DFT results

When the reaction Rh(C2H4)2(acac)* → Rh(C2H4)2* + acac* on Rh(111) precovered with 7.6 CO per nm² (1.57 nm² cell, acac: acetylacetonate) is calculated with r2SCAN+rVV10//rev-vdW-DF2 (remark: the same calculation in rev-vdW-DF2 missed its lab check on clean surfaces' barriers; the barrier may be far too high, as the path may not begin at the reactant's lowest pose; DFT didn't follow the whole path; the slab's lower magnetic state isn't used), the ETS − EIS, with the adsorbed reactant as initial state is 1.21 eV, the energy of the activated complex relative to the reactant in the gas phase is -1.36 eV and the transition-state energy relative to that on the clean surface, both referenced to the gas phase is 1.20 eV.

When a surface Al atom (bonded to 8 Al, and to N of the adsorbate; 0.1 Å above the adsorbate-free surface's top heavy atom; one of 2 alike) beside intact adsorbed N2O on bare Al(111) (coverage 0.91 per nm²) is calculated with PBEsol ΔSCF on r2SCAN+rVV10 geometries (remark: its lab check passed, but had no case like this; at best metastable, as a reacted form is lower), the BE(Al 2p3/2) relative to the Fermi edge with single-line experimental calibration is 73.00 eV and the binding energy offset of the aluminum 2p3/2 photoemission peak from the substrate's own peak is 0.35 eV.

We ran hybrid DFT (HSE06) on H_i in a-InGaSnZnO (In:Ga:Sn:Zn = 2:1:1:2) (mean over samples, Fermi level at the conduction band minimum, against ½H2) (remark: a learned potential made the glass; not checked against measurements) and found that its ΔEf of the most stable configuration among the sites, q = +1 is -1.24 eV and its energy of formation at the most favourable site (charge -1, only the hydride included at -1) is 0.99 eV.

When gaseous In(CH3N(CH3)NH)(CH3)2 is calculated with ωB97X-D3(BJ), the dipole moment is 0.45 D.